First-principles data

## a free-standing (110) film of 6 cation layers cut from tetragonal (P42/nmc) ZrO2, indexed on a 3.6 × 3.6 × 5.2 Å cell, with 2 × (O added as a peroxide) on each face per 26 Å² cell
r²SCAN+rVV10 results
remark: not checked against measurements; rough
triplet–singlet energy difference (positive when the singlet is lower): 3.2 eV